First-principles data

Formula & Symmetry & Case & Functional & Remark & Result \\
\hline
fcc silver & - & W_Ag defect & RPBE & the same calculation in PBEsol missed its lab check & isotropic principal value of the elastic dipole (positive if it expands the crystal) -1.2 eV \\
carbon & Fd-3m & Hg_C defect, most stable configuration of each charge state & r2SCAN meta-GGA & - & isotropic principal value of the elastic dipole (positive if it expands the crystal) (charge +1, Fermi level at the valence band top) 47.1 eV \\
zincblende indium phosphide & - & Ge_i defect, at the lowest point of the migration energy curve & r2SCAN meta-GGA & this method missed its lab check & isotropic principal value of the elastic dipole (positive if it expands the crystal) (charge +2, Fermi level at the valence band top) 10.6 eV \\
B1 titanium carbide & - & Ir_Ti defect & GGA-PBEsol & not checked against measurements & isotropic principal value of the elastic dipole (positive if it expands the crystal) -0.7 eV \\